Q: What does r2SCAN+rVV10 give for a Ta-on-Nb substitution (TaNb) (site 1 of 2) in trigonal ZrNb2MoS8 (P3m1) (1-in-6 replacement) (remark: doubtful: the cells may be in different spin or electronic states, so their differences needn't come from the stated change)?
A: The density of states within about 0.4 eV of the Fermi level is 0.299 states/eV per atom, the net spin moment of the cell is 0.082 μB and the largest spin moment on one atom is 0.609 μB.

Task: estimate the SOGGA result for a neutral Co vacancy (site 2 of 3) in Co6AlGe (P4/mmm) (32-atom cell).
Answer: density of states within about 0.4 eV of the Fermi level 1.168 states/eV per atom, spin polarisation near the Fermi level -58.02 % and largest spin moment on one atom 1.654 μB

Q: What does HSE06 give for a W-on-Ta substitution (WTa) in tetragonal Zr2TaRh (P4/mmm) (1-in-8 replacement)?
A: The density of states within about 0.4 eV of the Fermi level is 0.602 states/eV per atom.

Task: estimate the r2SCAN result for the neutral Ti vacancy (VTi) in monoclinic TiNi3Si4 (Pm) (calculated in a cell of 32 atoms).
Answer: density of states within about 0.4 eV of the Fermi level 0.488 states/eV per atom

Task: estimate the LDA result for neutral antisite Zr on the Al sublattice (ZrAl) in tetragonal ScZrTiAl (P4/nmm) (calculated in a cell of 32 atoms).
Answer: density of states within about 0.4 eV of the Fermi level 1.147 states/eV per atom

Q: What does HSE12s give for Sc2SnAs (R-3m)?
A: The density of states within about 0.4 eV of the Fermi level is 0.296 states/eV per atom.

Task: estimate the HSE03 result for Au4InSi (P-1).
Answer: density of states within about 0.4 eV of the Fermi level 0.268 states/eV per atom

Task: estimate the r2SCAN result for Rh2Pd7 (P-31m).
Answer: density of states within about 0.4 eV of the Fermi level 1.692 states/eV per atom

Q: What does HSE06 give for W substituting for Zr (site 2 of 2) in Zr4NbC5 (I4/mmm) (25% W)?
A: The density of states within about 0.4 eV of the Fermi level is 0.257 states/eV per atom.

Q: What does r2SCAN+SOC give for an Al-on-Cd substitution (AlCd) (3-fold site) in rhombohedral NaCd4As3 (R-3m) (1-in-16 replacement)?
A: The density of states within about 0.4 eV of the Fermi level is 0.135 states/eV per atom.

Task: estimate the OFR2 result for a Ba-on-Sr substitution (BaSr) in rhombohedral strontium disilicide (SrSi2) (R-3m) (1-in-8 replacement).
Answer: density of states within about 0.4 eV of the Fermi level 0.186 states/eV per atom

Task: estimate the HSE06 result for monoclinic In2B4SbAs5 (Cm).
Answer: density of states within about 0.4 eV of the Fermi level 0.216 states/eV per atom

Task: estimate the PBEsol result for an Ag-on-Ir substitution (AgIr) in trigonal Mg6IrBi2 (P31m) (1-in-6 replacement).
Answer: density of states within about 0.4 eV of the Fermi level 0.327 states/eV per atom

Q: What does vdW-DF-C09 give for ruthenium metal (Ru)?
A: The density of states within about 0.4 eV of the Fermi level is 0.819 states/eV per atom.

Task: estimate the HSE06 result for a neutral interstitial O atom (O_{i}) in orthorhombic Sr2PbGe2 (Cmmm) (calculated in a cell of 30 atoms).
Answer: density of states within about 0.4 eV of the Fermi level 0.303 states/eV per atom

Task: estimate the r2SCAN result for a neutral Y vacancy in Mg3Y3PtPd2 (P31m) (54-atom cell).
Answer: density of states within about 0.4 eV of the Fermi level 0.645 states/eV per atom

Task: estimate the AM05 result for a Li-on-Zn substitution (LiZn) in orthorhombic MgZnSn (Cmc21) (1-in-8 replacement).
Answer: density of states within about 0.4 eV of the Fermi level 0.248 states/eV per atom

Task: estimate the optB88-vdW result for hexagonal ZrWN2 (P-6m2).
Answer: density of states within about 0.4 eV of the Fermi level 0.385 states/eV per atom

Q: What does optPBE-vdW give for an Ag-on-Pd substitution (AgPd) (8-fold site) in tetragonal Sr3LaPd4 (P4/mmm) (1-in-16 replacement)?
A: The density of states within about 0.4 eV of the Fermi level is 0.401 states/eV per atom.

Q: What does HSE06 give for neutral interstitial Sb (Sb_{i}) in monoclinic In3AsSb2 (Cm) (calculated in a cell of 24 atoms)?
A: The density of states within about 0.4 eV of the Fermi level is 0.317 states/eV per atom.

Q: What does LAK give for orthorhombic WMoCrC3 (Amm2)?
A: The density of states within about 0.4 eV of the Fermi level is 0.233 states/eV per atom.

Task: estimate the r2SCAN result for a S-on-O substitution (SO) (6-fold site) in tetragonal Sr6NbO8 (I4/mmm) (1-in-16 replacement).
Answer: density of states within about 0.4 eV of the Fermi level 0.435 states/eV per atom

Q: What does r2SCAN give for a vanadium-on-Ni substitution in CuAl2-type Ta2Ni (1-in-8 replacement)?
A: The density of states within about 0.4 eV of the Fermi level is 0.874 states/eV per atom.

Q: What does MS0 give for a neutral Ta vacancy (14-fold site) in Ta4Cr3 (P6/mmm) (28-atom cell)?
A: The density of states within about 0.4 eV of the Fermi level is 0.849 states/eV per atom.